First-principles data

## RbO2Cl (C2/c)
HSE06 results
remark: doubtful
mean electron mass: 1.85 electron masses

## Zr2VN (Immm)
PET-MAD-S 1.6 (machine-learned potential) results
remark: without LO-TO splitting
top optical phonon: 704 cm⁻¹

## Ba2AgAuO4 (C2/m), +3.38% shear strain between [100] and [001]
HSE06 results
calculated smallest direct gap: 2.314 eV
energy relative to the unstrained cell: 2.101 meV/atom
shear stress: 1.106 GPa

## SrAgI5Br (P1)
PET-OMAD-S (machine-learned potential) results
energy of formation: -0.84 eV per atom

## Ti6AgGe (P-6m2)
r²SCAN results
remark: doubtful: the average over energy may be far from the value at the Fermi level itself, and can even change the other way
density of states within about 0.2 eV of the Fermi level: 1.046 states/eV per atom

## FeVF6 (Fm-3m)
LDA results
remark: not the ground state
calculated band gap: 0.00 eV

## BaIn2 (P63/mmc)
LDA results
remark: doubtful
density of states within about 0.4 eV of the Fermi level: 0.145 states/eV per atom

## SrCuIrGe2 (I-4m2)
r²SCAN results
resistivity times mean free path, ρλ (along c): 15.41 10⁻¹⁶ Ω m²